Compound & Case & Method & Remark & Entropy change on adsorption (harmonic approximation, 250 °C, 1 bar) [J/(mol K)] \\
\hline
silicon (100) surface, 2×1 dimer reconstruction, with one hydrogen atom on each dimer atom & MoOCl4 adsorbed, 1.18 nm² supercell & r2SCAN+rVV10 & an electron probably moves on adsorption & -166 \\
hydroxylated monoclinic ZrO2(-111), with 4.5 bridging OH per nm² & bis(acetylacetonato)dioxomolybdenum adsorbed, 1.33 nm² cell & r2SCAN+rVV10 & includes a rearrangement of the surface & -253 \\
amorphous Al$_{2}$O$_{3}$ with 7.2 OH/nm² & H2O adsorbed on a full inhibitor layer of acetylacetone (enol) (bound by Hacac + OH* → C5H7O2* + H2O; 3.6 per nm²), 1.11 nm² supercell & r2SCAN+rVV10 & one patch of a glass that a learned potential made; the slab has a lower form & -147 \\
beta-Si$_{3}$N$_{4}$ (0001) with 6.0 OH and 6.0 NH groups per nm² & trimethoxy(propyl)silane adsorbed, 1.50 nm² supercell & r2SCAN+rVV10 & the slab has a lower form & -218 \\
amorphous HfO$_{2}$ with 6.7 OH/nm² & B2H6 adsorbed, 1.19 nm² supercell & r2SCAN+rVV10 & one patch of a glass that a learned potential made & -131 \\